First-principles data

## low-density non-crystalline InGaZnO4 (mass density 4.75 g/cm³), O atom (bonded to 1 In, 1 Ga and 1 Zn; 3.68 Å from the defect) at interstitial H (charge -1; as H on metal; nearest metals Zn at 1.7 Å, In at 2.2 Å, In at 2.2 Å, Ga at 2.9 Å and In at 3.3 Å)
LAK on r2SCAN geometries results
remark: such values missed their lab check; a learned potential made the glass; usually not the lowest form at this charge; includes a lasting rearrangement of the glass
quadrupole coupling C_Q of ¹⁷O: 5.19 MHz